{"formula": "CrB", "sg": "Cmcm", "case": "+0.8% biaxial strain in the (001) plane", "xc": "SevenNet-l3i5 (machine-learned potential)", "strain energy per atom [meV atom⁻¹]": 1.555, "mean in-plane stress (negative in compression) [GPa]": 3.693}